a mean-field microkinetic model on optB88-vdW//rev-vdW-DF2 (worse than guessing on published processes) run on Ru thermal ALD on Ru(10-11) with Ru(DMBD)(CO)3 as precursor, O3 as first co-reactant and H2 as second co-reactant, doses: 10 Pa for 2 s then 100 Pa for 10 s then 100 Pa for 10 s, with 5 s purges, dmbd: 2,3-dimethylbutadiene (remark: this model missed its lab check; the precursor already loosens a ligand as it lands; the model has no sink for the precursor's carbon, so any that stays limits growth; saturation is unsure, as dense layers rebuild the surface; self-limited growth; the cycles swing, perhaps falsely, and their mean is taken) finished: net Ru growth per cycle (200 °C) = 1.4 atoms/nm²